First-principles data

With PET-OMat-S (machine-learned potential), we obtain for Pd4Ag3 (I4/mmm) (on the lattice of Au4Ag3) (remark: without LO-TO splitting) a highest phonon wavenumber at q = 0 (without LO–TO splitting) of 152 1/cm.
Calculations on LaPtBiO6 (P312) with PBEsol (remark: without LO-TO splitting) yield a highest phonon wavenumber at q = 0 (without LO–TO splitting) of 642 1/cm.
With PBEsol, we obtain for Sc3GaN (Pm-3m) (remark: without LO-TO splitting) a highest phonon wavenumber at q = 0 (without LO–TO splitting) of 541 1/cm.
Calculations on VPtGe (P2_1/m) (+4.5% biaxial strain in the (100) plane, other dimensions held) with PBEsol (remark: without LO-TO splitting) yield a highest phonon wavenumber at q = 0 (without LO–TO splitting) of 263 1/cm.
With PET-MAD-S 1.6 (machine-learned potential), we obtain for Sc4YAl3N8 (R3m) (remark: without LO-TO splitting) a highest phonon wavenumber at q = 0 (without LO–TO splitting) of 745 1/cm.
With MACE-MPA-0 (machine-learned potential), we obtain for ordered BaLuAgSe0.5S2.5 (Cm) (remark: without LO-TO splitting) a highest phonon wavenumber at q = 0 (without LO–TO splitting) of 262 1/cm.
With r²SCAN, we obtain for Zn2GeTe4 (I-42m) (+1.5% uniaxial strain along [100], other dimensions held) (remark: without LO-TO splitting) a highest phonon wavenumber at q = 0 (without LO–TO splitting) of 222 1/cm.
With PBEsol, we obtain for SrCu2SiS3Se (P1) (-0.8% biaxial strain in the (001) plane) (remark: without LO-TO splitting) a highest phonon wavenumber at q = 0 (without LO–TO splitting) of 497 1/cm.
Calculations on NbCdI4 (C2/m) with HSE06+D3(BJ) (remark: without LO-TO splitting) yield a highest phonon wavenumber at q = 0 (without LO–TO splitting) of 226 1/cm.
Calculations on RhCu7 (Fm-3m) with PET-OMat-S (machine-learned potential) (remark: without LO-TO splitting) yield a highest phonon wavenumber at q = 0 (without LO–TO splitting) of 265 1/cm.
With PBEsol, we obtain for Co5Li (P4/mmm) (remark: without LO-TO splitting) a highest phonon wavenumber at q = 0 (without LO–TO splitting) of 408 1/cm.
With GAM, we obtain for Re2As3P5 (P1) (remark: without LO-TO splitting) a highest phonon wavenumber at q = 0 (without LO–TO splitting) of 482 1/cm.